{"compound": "4H-carborundum", "system": "(Mg(Si)–C(Si)) defect complex, 4H polytype, charge 0, spin 1, on the hexagonal site of Si and the quasi-cubic site of Si, about C1 symmetry, nucleus: Si with 4 C at 1.85 to 1.88 Å, 1.85 Å from the atom with the most spin", "method": "DD-PBE0 on HSE06 geometries", "remark": "the ground state is unsure; the isotropic part lacks core polarization", "A_iso(²⁹Si) [MHz]": 25.3, "A_dip(²⁹Si) (A∥ = A_iso + 2A_dip) [MHz]": 0.42}
{"compound": "elemental silicon", "system": "Caᵢ center, charge 0, spin 1, about C3v symmetry, nucleus: Si with 4 Si at 2.35 to 2.36 Å, 5.97 Å from the atom with the most spin, mean of 6 alike", "method": "DD-PBE0 on HSE06 geometries", "remark": "probably depends on the cell's size; the isotropic part lacks core polarization", "A_iso(²⁹Si) [MHz]": -10.3, "A_dip(²⁹Si) (A∥ = A_iso + 2A_dip) [MHz]": -0.21}
{"compound": "β-Si3N4", "space_group": "P63/m", "system": "Pb on Si's site, charge -1, spin 1/2, about Cs symmetry, nucleus: Si with 4 N at 1.70 to 1.73 Å, 5.89 Å from the atom with the most spin, mean of 2 alike", "method": "PBEsol on HSE06 geometries", "remark": "this charge is never the stable one; the isotropic part lacks core polarization", "A_iso(²⁹Si) [MHz]": -12.4, "A_dip(²⁹Si) (A∥ = A_iso + 2A_dip) [MHz]": -0.52}
{"compound": "zinc-blende SiGe", "space_group": "#216", "system": "Co(Si) center, an ordered alloy, charge -2, spin 3/2, about Td symmetry, nucleus: Si with 4 Ge at 2.39 to 2.40 Å, 7.86 Å from the atom with the most spin, mean of 12 alike", "method": "hybrid DFT (HSE06)", "remark": "the isotropic part lacks core polarization", "A_iso(²⁹Si) [MHz]": -1.49, "A_dip(²⁹Si) (A∥ = A_iso + 2A_dip) [MHz]": -0.22}